Calculated properties

At the r2SCAN level, cleavage through a sheet of interstitial B in the (111) plane of Cu (Fm-3m) (4.52 B per nm² or 1 per 4 primitive cells of the plane, neutral cell, cut between atomic planes 2.06 Å apart) (remark: not checked against measurements) shows a change in rigid work of separation per B atom relative to the pure crystal of 0.60 eV, a peak tensile stress in unrelaxed cleavage of 24.2 GPa and a relative change in peak traction with respect to the pure crystal of 8.7 %.